Computed values

GGA-PBEsol gives ZnCd3Mg2O6 (C2, #5) a unit-cell parameter a of 8.252 angstrom, a unit-cell edge length b of 8.349 angstrom, a lattice parameter c of 5.891 angstrom, a D_calc of 4.479 g/cc, a mean nearest-neighbour distance of 2.023 angstrom and a cell angle beta (conventional cell) of 91.25 deg.

GGA-PBEsol gives Al5InP4As2 (P3m1, #156) (with the lattice vectors of InAl5P4Sb2) a lowest zone-center optical phonon frequency (negative if imaginary) of 40.90 cm^-1.

revPBE0 predicts that Y2MgF8 (C2/m, #12) (uniaxial [010] strain of -1.5%) has a calculated minimum vertical band gap of 10.55 eV.

BLYP gives TiScO (P4/nmm, #129) a volume of 13.9 Å³ per atom.

PET-OMat-S+D3(BJ) (machine-learned potential) gives RbCuTe (P63/mmc) a G_H of 20.29 GPa, a Hill Young's modulus E_H of 50.15 GPa, a stiffness matrix element C11 of 79.75 GPa, a stiffness matrix element C12 of 27.35 GPa, a stiffness matrix element C13 of 13.38 GPa and a stiffness matrix element C33 of 39.49 GPa.

HSE06+D3 gives Mo2HfO8 (P-3m1, #164) a lowest zone-center optical phonon frequency (negative if imaginary) of 44.06 cm^-1.

GGA-PBEsol predicts that AlIrRuTa (Pmmm, #47) (remark: without LO-TO splitting) has a highest optical phonon frequency at Γ of 315 cm^-1.

LDA predicts that HgCdSeTe (R3m, #160) (remark: without LO-TO splitting) has a highest optical phonon frequency at Γ of 180 cm^-1.

PBEsol+DMFT gives Pt2MnMg (Pmmm, #47) (uniaxial [110] strain of +0.75%) a maximum PM-phase persistent d-shell moment of 3.962 μB and a largest instantaneous d-electron local moment of 4.053 μB.

vdW-DF2 gives ZnBeTe2 (Pmn21, #31) a CBM effective mass of 0.13 mₑ.

HSE gives wurtz-stannite CdCu2SiSe4 a unit-cell parameter a of 8.044 angstrom, a unit-cell edge length b of 6.865 angstrom, a lattice parameter c of 6.597 angstrom, a D_calc of 5.319 g/cc, a mean nearest-neighbour distance of 2.370 angstrom and a min. Si–1NN distance of 2.289 angstrom.

GFN1-xTB (tight binding) gives In5NP4 (R3m) a lowest zone-center optical phonon frequency (negative if imaginary) of 31.55 cm^-1.

PET-MAD-S 1.6 (machine-learned potential) predicts that AlGeP (P3m1, #156) has a G_H of 43.49 GPa, a Hill Young's modulus E_H of 109.3 GPa, a stiffness matrix element C11 of 140.3 GPa, a stiffness matrix element C12 of 47.10 GPa, a stiffness matrix element C13 of 35.73 GPa and a stiffness matrix element C33 of 154.7 GPa.

HSE gives Sn4Au3 (C2/m, #12) a calculated energy gap of 0.00 eV.

r2SCAN+SOC gives Ti2AuC (R3m) an E_f of -0.75 eV per atom.

HSE predicts that orthorhombic NiSi (Pnma, #62) has a density of states N(E) averaged over approximately E_F ± 0.4 eV of 0.193 states/eV per atom.